Computed values

r²SCAN+rVV10 predicts that Y₂BiTe [No. 166] has a cell volume per atom of 30.1 Å^3/atom. r²SCAN gives Zr₂MnPd₉ [No. 123] a logarithmic derivative of the magnetic moment with respect to volume of 0.19 and a bulk modulus under hydrostatic loading of 174 GPa. r²SCAN gives MnGaGe [No. 129] a modulus of rigidity (G) of 42.9 GPa, an elastic modulus (E) of 108 GPa, a Poisson's ratio of 0.26, a density of 6.75 g/cm^3, a bulk modulus under hydrostatic loading of 74.7 GPa and an A^U of 0.59. r²SCAN gives Gd2Mn2O5S2 [I4/mmm] a shortest Mn–O distance of 1.72 Å, a shortest Gd–O distance of 2.38 Å and a shortest Mn–S distance of 2.71 Å. r²SCAN predicts that Ti₄Co₅Al [No. 123] has a cell volume per atom of 13.0 Å^3/atom. r²SCAN+U gives Rb₂Cu₃FeF₁₂ [No. 12] a saturation magnetisation μ_0M_s of 0.13 T and a Fermi-level spin polarization of 100 %. r²SCAN gives SrCa₂Cu₂ [No. 127] a Fermi-level DOS projected onto Sr 4d orbitals (per eV per Sr atom) of 1.37, a Fermi-level DOS projected onto Ca 3d orbitals (per eV per Ca atom) of 0.60 and a Fermi-level DOS projected onto Cu 3d orbitals (per eV per Cu atom) of 0.082. r²SCAN predicts that Mn₂ZnGa [No. 139] has a magnitude of the Zn quadrupole coupling constant of 8.80 MHz, a max. NQR freq. (Zn) of 2.64 MHz, an electric field gradient Vzz at Ga of -3.49 ×10²¹ V/m², a Ga quadrupolar asymmetry parameter ηQ of 0.00, a magnitude of the Ga quadrupole coupling constant of 14.4 MHz and a max. NQR freq. (Ga) of 7.21 MHz.